Simulation summary

Formula & Space group & Functional & Modulus of rigidity [GPa] & E [GPa] \\
\hline
Sc2Be3C3 & P63/mmc & DFT (r2SCAN) & 162 & 371 \\